Calculated properties

1. Ti-Au-In compound Ti3AuIn2 (P4/mmm): HSE06 calculated band gap 0.00 eV